* BeCd<sub>3</sub>Te<sub>2</sub>Se<sub>2</sub> [Cmm2]: MS2 (remark: doubtful: it includes the strain energy of another functional's geometry) energy of mixing from BeCd3Se4 and BeCd3Te4 in the P-43m structure 16.36 meV/atom